HSE06 predicts that Ca2AuSb in Amm2 has a calculated E$_g$ of 0.00 eV.

r²SCAN+U+rVV10 predicts that K2MnBr4Cl2 in C2/m has an average QTAIM charge of K of 0.87 e, an average QTAIM charge of Mn of 1.51 e, an average QTAIM charge of Br of -0.52 e and an average QTAIM charge of Cl of -0.59 e.